{"formula": "molybdenum disilicide", "sg": "I4/mmm", "case": "vacancy-mediated migration of rhodium, starting from an Rh_Si–V_Si pair, whose minimum-energy arrangement puts Rh on the Mo sublattice", "xc": "DFT (r2SCAN)", "remark": "this method missed its lab check; may not be converged with the cell's size; an upper bound", "activation energy of diffusion at a fixed vacancy concentration [eV]": 0.34}
{"formula": "scandium-doped ZrO₂ in the polar Pca2_1 phase, Sc on 12.5% of cation sites with compensating V_O on 3.12% of O sites", "case": "(001) film, εxx = εyy = -2%, single SQS cell (Zr₂₈Sc₄O₆₂)", "xc": "r2SCAN+rVV10", "remark": "the polar phase is strongly distorted", "mean Born effective charge of Sc [e]": 3.96, "mean Born effective charge of Zr [e]": 5.34, "mean Born effective charge of O [e]": -2.67}
{"formula": "substitutional P on a Ti site at the C54 TiSi₂(001)/Ta-terminated WC-type TaN(0001) coincidence interface", "case": "area per solute 1.38 nm², commensurate at 7:19 surface cells, twist angle of 4.2°, in-plane strains of -1.2% and -1.8% in TaN, lattice axes labelled a < b < c", "xc": "RPBE", "remark": "the same calculation in r2SCAN missed its lab check; an idealized interface, with no sites tried inside the TaN; may depend strongly on the coverage; the conductor would break within itself first", "Rice-Wang change in the work of separation per solute atom (negative if embrittling) (solute on the TiSi2 fracture surface) [eV]": -0.98}
{"formula": "non-crystalline Ga-Zn oxide of metal composition Ga:Zn = 1:2", "case": "O atom (bonded to 3 Ga; 3.73 Å from the defect) at interstitial H (charge -1; as a hydroxyl; nearest metals Ga at 2.3 Å, Zn at 2.4 Å, Ga at 2.6 Å, Ga at 2.7 Å and Zn at 2.8 Å)", "xc": "LAK on r2SCAN geometries", "remark": "such values missed their lab check; a learned potential made the glass; it may ionize in a larger cell; metals trap two of the electrons, and in HSE06 such forms are almost never as stable as charge +1", "quadrupole coupling C_Q of ¹⁷O [MHz]": 5.49}
{"formula": "pristine AlN(101̄0)", "case": "ordered monolayer of the amine C12H27N (R-NH2 → RNH2*, R = dodecyl)", "xc": "optB88-vdW on rev-vdW-DF2 geometries", "remark": "not checked against measurements; a small difference, which magnifies errors; at one density or more, protons moved, so the layer isn't quite the equation's product", "reaction energy per added molecule (on going from 2.59 to 3.24 per nm², negative if favourable) [eV]": -3.8, "reaction energy per added molecule (on going from 3.24 to 4.32 per nm², negative if favourable) [eV]": -3.5}
{"formula": "surface obtained by adsorbing 1.6 HF per nm² on the bare (001) face of anatase TiO₂", "case": "removal of one surface atom as H2O(g), simulation cell with a 1.28 nm² cross-section parallel to the surface", "xc": "HSE06//r2SCAN+rVV10", "remark": "not checked against measurements; a rebuilt layer, which a real surface needn't reach; an upper bound; the starting surface has a lower form", "removal energy (at the easiest site found, with any ligands taken from the surface) [eV]": 2.69}
{"formula": "ZB ZnO containing 16.7% lithium and 16.7% gallium (cation basis)", "case": "zero stress, one Zn₃₂Li₈Ga₈O₄₈ special quasirandom structure (SQS)", "xc": "r2SCAN+rVV10", "effective coordination number of Zn": 3.9, "mean bond length of Zn [Å]": 1.959, "effective coordination number of Ga": 4.0, "mean bond length of Ga [Å]": 1.858, "effective coordination number of Li": 3.8, "mean bond length of Li [Å]": 1.941}
{"formula": "non-crystalline Ga-Zn oxide of metal composition Ga:Zn = 2:1", "case": "metal atom (of those within 4 Å) whose 1s level changes most at an O vacancy (charge +2)", "xc": "LAK ΔSCF on r2SCAN geometries", "remark": "not checked against measurements; a learned potential made the glass; without the cell's charged background, about 0.2 eV higher per unit of positive charge; some sites include a lasting rearrangement of the glass", "core-level Zn 2p binding-energy shift (relative to its element's mean in the defect-free film, mean over the 7 sites where it's bonded to 3 O) [eV]": 0.64, "core-level Zn 2p binding-energy shift (relative to its element's mean in the defect-free film, mean over the 4 sites where it's bonded to 4 O) [eV]": 0.41}
{"formula": "SiH₂I₂(ads) → SiH₂I(ads) + I(ads) on WSi₂(112) (tetragonal, Si termination, Br precoverage 6.4 nm⁻²)", "case": "1.24 nm² of surface per periodic cell", "xc": "r2SCAN+rVV10//rev-vdW-DF2", "remark": "the same calculation in rev-vdW-DF2 missed its lab check on clean surfaces' barriers; the layer has a lower arrangement that the search missed; the surface itself rearranges; the layer rearranges into a higher form than its reference, and a lower one may exist", "energy of the transition state relative to the gas-phase reactant [eV]": 1.53}
{"formula": "wurtzite CdS", "sg": "P63mc", "case": "K on Cd's site", "xc": "DD-RSH-CAM", "remark": "this method missed its lab check", "transition level above valence band (+2/+1) [eV]": 0.30, "transition level below conduction band (+2/+1) [eV]": 2.51, "transition level above valence band (+1/-1) [eV]": 0.83, "transition level below conduction band (+1/-1) [eV]": 1.98}
{"formula": "interfacial Si dangling bond with two Si and one Ge neighbours at HfO₂/SiO₂ on Si₀.₇₅Ge₀.₂₅(001) coherently strained to Si", "case": "0.4 Å into the Si0.75Ge0.25 from interface 1, the upper (001) face of Si0.75Ge0.25 against SiO2, total charge 0, reaction: Si-H + H2O → Si-OH + H2", "xc": "r2SCAN + harmonic transition-state theory", "remark": "one path at one site in one model; more than one step, with one saddle converged; the products have a lower arrangement; only H's modes are counted; no tunnelling; not checked against measurements", "kinetic isotope effect on the reverse rate, hydrogen over deuterium (at 125 °C)": 2.3, "kinetic isotope effect on the reverse rate, hydrogen over deuterium (at 400 °C)": 2.1}
{"formula": "ZrC", "sg": "Fm-3m", "case": "interstitial Rh", "xc": "optB86b-vdW on r2SCAN geometries", "remark": "not checked against measurements; it pushes an atom of C off its site", "solution energy (against bulk Rh) [eV]": 6.37}
{"formula": "N_O defect near the interface between amorphous Al₂O₃ and the amorphous InGaZn₄O₇ beneath it", "case": "distance to interface 1 = 2.3 Å, in a-Al₂O₃, Al coordination number 4", "xc": "hybrid DFT (HSE06)", "remark": "one site in one model; this method missed its lab check", "isotropic N-14 hyperfine coupling of the atom with the most spin (charge state +4) [MHz]": 42.5}
{"formula": "hydrolytic Si–N scission by the acid H₃O⁺(aq) in a SiF₃-NHSi(OH)₃ cluster representing silicon nitride", "case": "plus 3 explicit H2O, etchant conc. 1 M, proceeding associatively", "xc": "ωB97M-V/SMD//B3LYP-D4", "remark": "this method missed its lab check", "Gibbs energy of the reactant complex relative to the separated reactants (25 °C) [kJ/mol]": 30.9, "Gibbs energy of the first transition state relative to the separated reactants (Si-O forms, 25 °C) [kJ/mol]": 52.7, "Gibbs energy of the first intermediate relative to the separated reactants (adduct, 25 °C) [kJ/mol]": 43.0, "Gibbs energy of the second transition state relative to the separated reactants (H transfer, 25 °C) [kJ/mol]": 55.9, "Gibbs energy of the second intermediate relative to the separated reactants (adduct, 25 °C) [kJ/mol]": 54.1, "Gibbs energy of the third transition state relative to the separated reactants (H transfer, 25 °C) [kJ/mol]": 57.8}
{"formula": "H₂O₂-driven Ga–P bond oxidation involving H₃O⁺ in aqueous medium for a cluster mimicking GaP (Ga(OH)₂(H₂O)-PH₂)", "case": "multi-step oxidation pathway, 3 extra explicit waters, 1 mol L⁻¹ pre-associated etchant", "xc": "LC-ωPBE-D3(BJ)/SMD//B3LYP-D4", "remark": "this method missed its lab check; includes the metal's uptake of water; the metal may hold too few waters", "Gibbs energy of the first transition state relative to the separated reactants (3 H transfers, 25 °C) [kJ/mol]": 13.3, "Gibbs energy of the first intermediate relative to the separated reactants (with the bond whole and no new group other than water on the metal, 25 °C) [kJ/mol]": -27.5, "Gibbs energy of the second transition state relative to the separated reactants (Ga-O forms and 2 H transfers, 25 °C) [kJ/mol]": 12.0, "Gibbs energy of the second intermediate relative to the separated reactants (with the bond whole and a new group other than water on the metal, 25 °C) [kJ/mol]": -22.3, "Gibbs energy of the third transition state relative to the separated reactants (P-O forms, Ga-P breaks, O-O breaks and H transfer, 25 °C) [kJ/mol]": 83.7}
{"formula": "magnesium zinc oxide (MgZnO₂)", "sg": "Pmc2₁", "case": "Fe_Mg defect, alloy with an ordered atomic arrangement", "xc": "r2SCAN with HSE06 band edges", "remark": "less sure for a partly filled d or f shell; the host's gap may be too narrow; this method missed its lab check", "transition level above valence band (+1/0) [eV]": 3.30, "transition level below conduction band (+1/0) [eV]": 0.56}